Simulation summary

Crystal  Space group  Method  Computed band gap [eV]
monoclinic Ac3GaO6  P21/c  HSE06  5.0